Q: What does LAK on r2SCAN geometries give for an O vacancy holding one H (charge 0; as H on metal; the missing O was bonded to 3 Ga; nearest metals Ga at 1.9 Å, Ga at 2.2 Å, Ga at 2.3 Å, Ga at 3.0 Å and Ga at 3.5 Å) in Ga2O3 in the amorphous phase (remark: not checked against measurements; a learned potential made the glass; this form is never the stable one in HSE06)?
A: The standard deviation of the full EPR spectrum due to In, Ga and H hyperfine splittings is 179.8 mT, the residual In, Ga and H hyperfine-induced ESR width without the dominant nucleus (SD of the full spectrum about its centre) is 7.6 mT and the spin participation ratio (as a fraction of a cell of about 180 atoms) is 0.020.

Q: What does LAK on r2SCAN geometries give for an O vacancy with one H 3.5 Å away (charge 0; as H on metal; the missing O was bonded to 2 In, 1 Ga and 1 Zn; the metals nearest to the vacant site are Zn at 1.9 Å, In at 1.9 Å, Zn at 2.7 Å, In at 2.7 Å and In at 3.5 Å) in amorphous In-Ga-Zn-O (In:Ga:Zn = 4:1:1) (remark: not checked against measurements; a learned potential made the glass; it may ionize in a larger cell; this form is never the stable one in HSE06)?
A: The standard deviation of the full EPR spectrum due to In, Ga and H hyperfine splittings is 153.9 mT, the residual In, Ga and H hyperfine-induced ESR width without the dominant nucleus (SD of the full spectrum about its centre) is 11.9 mT and the spin participation ratio (as a fraction of a cell of about 170 atoms) is 0.056.

Q: What does r²SCAN give for an O vacancy holding one H (charge 0; as H on metal; the missing O was bonded to 3 In and 1 Ga; nearest metals Ga at 1.8 Å, In at 2.3 Å, In at 2.5 Å, In at 2.8 Å and In at 3.5 Å) in amorphous In-Ga-Zn-O (In:Ga:Zn = 10:1:1) (remark: not checked against measurements; a learned potential made the glass; it may ionize in a larger cell; this form is never the stable one in HSE06)?
A: The standard deviation of the full EPR spectrum due to In, Ga and H hyperfine splittings is 688.2 mT, the residual In, Ga and H hyperfine-induced ESR width without the dominant nucleus (SD of the full spectrum about its centre) is 21.6 mT and the spin participation ratio (as a fraction of a cell of about 180 atoms) is 0.024.

Task: estimate the LAK on r2SCAN geometries result for an O vacancy (charge +1; the missing O was bonded to 2 Ga and 1 Zn; nearest metals Ga at 1.9 Å, Zn at 2.3 Å, Ga at 2.4 Å, Zn at 3.1 Å and Ga at 3.5 Å) in amorphous In-Ga-Zn-O (In:Ga:Zn = 1:1:2) (remark: not checked against measurements; a learned potential made the glass; this form is never the stable one in HSE06).
Answer: standard deviation of the full EPR spectrum due to In, Ga and H hyperfine splittings 81.0 mT, residual In, Ga and H hyperfine-induced ESR width without the dominant nucleus (SD of the full spectrum about its centre) 6.4 mT and spin participation ratio (as a fraction of a cell of about 160 atoms) 0.045

Q: What does r²SCAN give for an O vacancy holding one H (charge 0; as H on metal; the missing O was bonded to 3 Ga; nearest metals Ga at 1.7 Å, Ga at 1.9 Å, Ga at 2.2 Å, Ga at 3.0 Å and Zn at 3.4 Å) in amorphous InGaZnO4 generated with a cooling rate of 3 K/ps (remark: not checked against measurements; a learned potential made the glass; this form is never the stable one in HSE06)?
A: The standard deviation of the full EPR spectrum due to In, Ga and H hyperfine splittings is 63.0 mT, the residual In, Ga and H hyperfine-induced ESR width without the dominant nucleus (SD of the full spectrum about its centre) is 30.0 mT and the spin participation ratio (as a fraction of a cell of about 170 atoms) is 0.062.

Q: What does LAK on r2SCAN geometries give for an O vacancy (charge +1) in amorphous In-Ga-Zn-O (In:Ga:Zn = 5:1:6) (remark: not checked against measurements; a learned potential made the glass; such forms are almost never the stable ones; most sites may ionize in a larger cell; some sites aren't minima in HSE06; some sites have a separate and much higher structure than the next lower charge's)?
A: The standard deviation of the full EPR spectrum due to In, Ga and H hyperfine coupling, averaged over 20 sites is 188.4 mT, the SD of the complete ESR hyperfine pattern from In, Ga and H (minimum of 20 sites) is 13.0 mT, the rms width of the whole ESR spectrum from In, Ga and H hyperfine splittings (largest of 20 sites) is 487.6 mT and the 1σ scatter over 20 sites in the square root of the second central moment of the full ESR spectrum from In, Ga and H hyperfine splittings is 142.0 mT.

Task: estimate the HSE06 on r2SCAN geometries result for interstitial H (charge 0; as H on metal; nearest metals Zn at 1.8 Å, In at 2.2 Å, In at 2.8 Å, In at 3.0 Å and Zn at 3.1 Å) in In-Zn-O in the amorphous phase (In:Zn at. ratio 5:1) (remark: not checked against measurements; a learned potential made the glass; the structure isn't a minimum in HSE06; this form is never the stable one in HSE06).
Answer: standard deviation of the full EPR spectrum due to In, Ga and H hyperfine splittings 30.7 mT, residual In, Ga and H hyperfine-induced ESR width without the dominant nucleus (SD of the full spectrum about its centre) 15.5 mT and spin participation ratio (as a fraction of a cell of about 170 atoms) 0.026

Q: What does r²SCAN give for an O vacancy holding one H (charge 0; as H on metal; the missing O was bonded to 1 In and 2 Ga; nearest metals Ga at 1.8 Å, In at 2.1 Å, Ga at 2.8 Å, In at 3.5 Å and Ga at 3.7 Å) in amorphous In-Ga oxide (In:Ga = 1:1) (remark: not checked against measurements; a learned potential made the glass; it may ionize in a larger cell; this form is never the stable one in HSE06)?
A: The standard deviation of the full EPR spectrum due to In, Ga and H hyperfine splittings is 141.0 mT, the residual In, Ga and H hyperfine-induced ESR width without the dominant nucleus (SD of the full spectrum about its centre) is 20.6 mT and the spin participation ratio (as a fraction of a cell of about 180 atoms) is 0.022.